PBEsol gives M'-lutetium orthotantalate (P2/c) an avg. NN distance at the Lu site (8 neighbors) of 2.299 Å.